{"compound": "PtAl2", "space_group": "Fm-3m", "system": "fluorite-type structure, in tension along [221], other stresses relaxed", "method": "r2SCAN", "remark": "past the first instability in r2SCAN", "transverse strain perpendicular to the loading direction and to [11̄0] at 25% tensile strain [%]": -13.8, "transverse strain perpendicular to the loading direction and to [11̄0] at 27.5% tensile strain [%]": -13.6, "transverse strain perpendicular to the loading direction and to [11̄0] at 30% tensile strain [%]": -13.4, "transverse strain perpendicular to the loading direction and to [11̄0] at 32.5% tensile strain [%]": -12.8}
{"compound": "AlAs", "space_group": "F4̄3m, no. 216", "system": "tensile loading in the [221] direction, uniaxial stress state", "method": "r2SCAN", "transverse strain perpendicular to the loading direction and to [11̄0] at 15% tensile strain [%]": -5.6, "transverse strain perpendicular to the loading direction and to [11̄0] at 17.5% tensile strain [%]": -6.5, "transverse strain perpendicular to the loading direction and to [11̄0] at 20% tensile strain [%]": -7.3, "transverse strain perpendicular to the loading direction and to [11̄0] at 22.5% tensile strain [%]": -7.9}
{"compound": "HfSi₂", "space_group": "Cmcm, no. 63", "system": "C49 phase (c < a < b setting), uniaxial tension along [010], lateral stresses relaxed", "method": "r2SCAN", "transverse strain perpendicular to the loading direction and to [100] at 15% tensile strain [%]": -2.8, "transverse strain perpendicular to the loading direction and to [100] at 17.5% tensile strain [%]": -3.4, "transverse strain perpendicular to the loading direction and to [100] at 20% tensile strain [%]": -4.2, "transverse strain perpendicular to the loading direction and to [100] at 22.5% tensile strain [%]": -4.8, "transverse strain perpendicular to the loading direction and to [100] at 25% tensile strain [%]": -5.4, "transverse strain perpendicular to the loading direction and to [100] at 27.5% tensile strain [%]": -5.7}
{"compound": "Mo", "space_group": "Im-3m", "system": "ordered alloy with Ga on 1 of 16 Mo sites, neutral Mo15Ga cell of symmetry Pm-3m, in tension along [100], other stresses relaxed", "method": "r2SCAN", "transverse strain perpendicular to the loading direction and to [010] at 15% tensile strain [%]": -4.5, "transverse strain perpendicular to the loading direction and to [010] at 17.5% tensile strain [%]": -5.7}
{"compound": "SiC", "space_group": "P63mc", "system": "6H polytype, in tension along [2-1-10], other stresses relaxed", "method": "r2SCAN", "lateral strain ε_lat parallel to [0001] at 30% axial extension [%]": -3.3, "lateral strain ε_lat parallel to [0001] at 32.5% axial extension [%]": -3.8, "lateral strain ε_lat parallel to [0001] at 35% axial extension [%]": -4.2, "lateral strain ε_lat parallel to [0001] at 37.5% axial extension [%]": -4.6}
{"compound": "CoSi2", "space_group": "Fm-3m", "system": "fluorite-type structure, in tension along [211], other stresses relaxed", "method": "r2SCAN", "lateral strain ε_lat parallel to [011̄] at 1% axial extension [%]": -0.4, "lateral strain ε_lat parallel to [011̄] at 2.5% axial extension [%]": -1.1, "lateral strain ε_lat parallel to [011̄] at 5% axial extension [%]": -2.5, "lateral strain ε_lat parallel to [011̄] at 7.5% axial extension [%]": -4.1}
{"compound": "TaC", "space_group": "Fm3̄m, no. 225", "system": "tensile loading in the [110] direction, uniaxial stress state", "method": "r2SCAN", "remark": "past the first instability in r2SCAN", "transverse strain perpendicular to the loading direction and to [001] at 10% tensile strain [%]": -3.1, "transverse strain perpendicular to the loading direction and to [001] at 12.5% tensile strain [%]": -3.7, "transverse strain perpendicular to the loading direction and to [001] at 15% tensile strain [%]": -4.3, "transverse strain perpendicular to the loading direction and to [001] at 17.5% tensile strain [%]": -4.8, "transverse strain perpendicular to the loading direction and to [001] at 20% tensile strain [%]": -5.4, "transverse strain perpendicular to the loading direction and to [001] at 22.5% tensile strain [%]": -6.1}
{"compound": "ZnS", "space_group": "F-43m", "system": "in tension along [100], other stresses relaxed", "method": "r2SCAN", "remark": "past the first instability in r2SCAN", "transverse strain perpendicular to the loading direction and to [010] at 47.5% tensile strain [%]": -8.3, "transverse strain perpendicular to the loading direction and to [010] at 50% tensile strain [%]": -8.5, "transverse strain perpendicular to the loading direction and to [010] at 52.5% tensile strain [%]": -8.7, "transverse strain perpendicular to the loading direction and to [010] at 55% tensile strain [%]": -9.2, "transverse strain perpendicular to the loading direction and to [010] at 57.5% tensile strain [%]": -10.1}
{"compound": "AlFe", "space_group": "Pm3̄m, no. 221", "system": "tensile loading in the [110] direction, uniaxial stress state", "method": "r2SCAN", "remark": "a lower, probably false magnetic state was set aside; run without spin, though a magnetic state lies lower at the highest stress; past the first instability in r2SCAN", "transverse strain perpendicular to the loading direction and to [001] at 22.5% tensile strain [%]": -0.1, "transverse strain perpendicular to the loading direction and to [001] at 25% tensile strain [%]": -0.1, "transverse strain perpendicular to the loading direction and to [001] at 27.5% tensile strain [%]": -0.2, "transverse strain perpendicular to the loading direction and to [001] at 30% tensile strain [%]": -0.2, "transverse strain perpendicular to the loading direction and to [001] at 32.5% tensile strain [%]": -0.2}
{"compound": "Ru", "space_group": "P6₃/mmc, no. 194", "system": "ordered alloy formed by replacing 1 out of every 16 Ru atoms with V, P6̄m2 Ru₁₅V cell, zero net charge, [0001] tensile loading, transverse and shear stresses relaxed", "method": "r2SCAN", "lateral strain ε_lat parallel to [21̄1̄0] at 1% axial extension [%]": -0.2, "lateral strain ε_lat parallel to [21̄1̄0] at 2.5% axial extension [%]": -0.5, "lateral strain ε_lat parallel to [21̄1̄0] at 5% axial extension [%]": -1.0, "lateral strain ε_lat parallel to [21̄1̄0] at 7.5% axial extension [%]": -1.4, "lateral strain ε_lat parallel to [21̄1̄0] at 8.8% axial extension [%]": -1.6, "lateral strain ε_lat parallel to [21̄1̄0] at 10% axial extension [%]": -1.7}
{"compound": "BAs", "space_group": "F4̄3m, no. 216", "system": "under [111] uniaxial compressive stress", "method": "r2SCAN", "[11̄0] lateral strain at a longitudinal compressive strain of 0.8% [%]": 0.1, "[11̄0] lateral strain at a longitudinal compressive strain of 2% [%]": 0.2, "[11̄0] lateral strain at a longitudinal compressive strain of 4% [%]": 0.4, "[11̄0] lateral strain at a longitudinal compressive strain of 6% [%]": 0.7, "[11̄0] lateral strain at a longitudinal compressive strain of 8% [%]": 1.0, "[11̄0] lateral strain at a longitudinal compressive strain of 10% [%]": 1.4}
{"compound": "Al₃Ti", "space_group": "I4/mmm, no. 139", "system": "D0₂₂, ideal tension in [100], relaxed transverse and shear stresses", "method": "r2SCAN", "transverse strain perpendicular to the loading direction and to [010] at 13.1% tensile strain [%]": 1.0, "transverse strain perpendicular to the loading direction and to [010] at 13.8% tensile strain [%]": 3.8, "transverse strain perpendicular to the loading direction and to [010] at 15% tensile strain [%]": 5.0}
{"compound": "InP", "space_group": "F4̄3m, no. 216", "system": "ordered substitutional alloy with Sb occupying 1/8 of the P sites, F4̄3m In₈P₇Sb cell, zero net charge, [111] tensile loading, transverse and shear stresses relaxed", "method": "r2SCAN", "lateral strain ε_lat parallel to [11̄0] at 15% axial extension [%]": -2.0, "lateral strain ε_lat parallel to [11̄0] at 17.5% axial extension [%]": -1.9, "lateral strain ε_lat parallel to [11̄0] at 20% axial extension [%]": -1.5}
{"compound": "W", "space_group": "Im3̄m, no. 229", "system": "ordered substitutional alloy with La occupying 1/16 of the W sites, neutral W₁₅La supercell, space group Pm-3m, uniaxial tension along [100], transverse stresses relaxed", "method": "r2SCAN", "lateral strain ε_lat parallel to [010] at 1% axial extension [%]": -0.3, "lateral strain ε_lat parallel to [010] at 2.5% axial extension [%]": -0.6, "lateral strain ε_lat parallel to [010] at 5% axial extension [%]": -1.3, "lateral strain ε_lat parallel to [010] at 7.5% axial extension [%]": -1.9, "lateral strain ε_lat parallel to [010] at 10% axial extension [%]": -2.6, "lateral strain ε_lat parallel to [010] at 12.5% axial extension [%]": -3.4}
{"compound": "SiO2", "space_group": "P42/mnm", "system": "rutile-type structure, in tension along [100], other stresses relaxed", "method": "r2SCAN", "transverse strain perpendicular to the loading direction and to [010] at 1% tensile strain [%]": -0.2, "transverse strain perpendicular to the loading direction and to [010] at 2.5% tensile strain [%]": -0.4, "transverse strain perpendicular to the loading direction and to [010] at 5% tensile strain [%]": -0.9, "transverse strain perpendicular to the loading direction and to [010] at 7.5% tensile strain [%]": -1.4, "transverse strain perpendicular to the loading direction and to [010] at 10% tensile strain [%]": -1.9}
{"compound": "CdS", "space_group": "P63mc", "system": "wurtzite structure, in tension along [2-1-10], other stresses relaxed", "method": "r2SCAN", "transverse strain perpendicular to the loading direction and to [0001] at 15% tensile strain [%]": -8.8, "transverse strain perpendicular to the loading direction and to [0001] at 15.6% tensile strain [%]": -9.4, "transverse strain perpendicular to the loading direction and to [0001] at 16.2% tensile strain [%]": -9.9, "transverse strain perpendicular to the loading direction and to [0001] at 17.5% tensile strain [%]": -10.9, "transverse strain perpendicular to the loading direction and to [0001] at 19.1% tensile strain [%]": -12.5, "transverse strain perpendicular to the loading direction and to [0001] at 19.5% tensile strain [%]": -13.0}